DFT results

According to r²SCAN, ordered Mg₀.₅Zn₀.₅Se (#115) has an ε∞ (r2SCAN) of 5.22.

At the the study of adsorption in HSE06+D4 (starting from r2SCAN's structures) level, the (130) surface plane of Hf₄NiN₂ (#63) shows a H adsorption energy (HSE06+D4) of -1.35 eV, a S adsorption energy (HSE06+D4) of -3.95 eV and a ΔE_H* − ΔE_S* at the HSE06-D4 level of 2.60 eV.

According to r²SCAN, Li6Pt2Cu (R-3m) has a net spin moment of 0.0 μ_B/atom.

According to r²SCAN, TmNi₂Si₂ (#139) has a theoretical density of 7.89 g/cc, a formation energy with respect to competing phases of -58 meV/atom and a density of states at the Fermi level of 0.60 per eV per atom.

According to r²SCAN, YTaC₂ (#62) has a net spin moment of 0.0 μ_B/atom.

According to r2SCAN+U, interstitial nitrogen (Nᵢ) in CaFeO₂ (#113) has a binding energy of a single interstitial N atom of -2.68 eV, a partial atomic volume of a single added N atom of 7.4 Å3 and a change in the cell's net magnetic moment due to a single nitrogen interstitial of 1 μ_B.

According to r²SCAN, Hf₁₆Mo₁₆C₃₁S (#160) (NSP calculation) has a ΔHf of -0.5 eV/atom.

At the r²SCAN level, the (10-1) surface plane of SnGe₇Si₁₆S₄₈ (#5) shows a surface energy σ of 0.7 J/m2.

According to r²SCAN, the (211) surface plane of Hf₂OsRh (#225) has a surface energy σ of 2.2 J/m2.

At the HSE06 level, CuCd₂GaTe₄ (#31) shows a calculated minimum direct energy gap of 1.39 eV and a calculated E_gap with SO coupling of 1.13 eV.

At the r²SCAN level, Y2Ru2Si (Immm) shows a theoretical density of 6.93 g/cc, a formation energy with respect to competing phases of 56 meV/atom, an E_coh of 5.71 eV/atom and a density of states at the Fermi level of 0.75 per eV per atom.

At the r²SCAN level, double perovskite La₂NiRuO₆ shows a theoretical density of 7.23 g/cc, a formation energy with respect to competing phases of -22 meV/atom and an E_coh of 6.10 eV/atom.

According to r²SCAN, CaMgNi₄ (#216) has a calculated E_gap of 0.0 eV.

At the r²SCAN level, cubic NpPd₃ shows a ΔHf of -0.7 eV/atom.

According to r²SCAN, the (114) surface plane of HfNb₂Mo (#71) has a surface energy σ of 2.5 J/m2.

At the r²SCAN level, a neutral Ca vacancy in Ca2Pt2Ge (C2/c) (Ca-rich) shows a formation energy of 2.4 eV.